Calculated properties

Task: estimate the vdW-DF2 result for the neutral lanthanum vacancy (next to 8 La and 4 Y) in tetragonal La6YAl (P4/mmm, No. 123) (32-atom cell, from the pure elements) (remark: doubtful: it includes the strain energy of another functional's geometry).
Answer: defect formation energy 1.3 eV

Task: estimate the DFT-PBEsol result for the neutral strontium vacancy in tetragonal SrPd2Au4 (I4/mmm, No. 139) (28-atom cell, from the pure elements).
Answer: defect formation energy 3.8 eV

Q: What does PET-OMat-S (machine-learned potential) give for a neutral Si vacancy in In2GeSiO7 (Cm) (44-atom cell, from the pure elements)?
A: The defect formation energy is 12.5 eV.

Q: What does DFT-PBEsol give for the neutral tantalum vacancy (next to 1 Co, 4 Mo and 3 Ru) in rhombohedral Ta4Mo2RuCo (R-3m, No. 166) (32-atom cell, from the pure elements)?
A: The defect formation energy is 3.7 eV.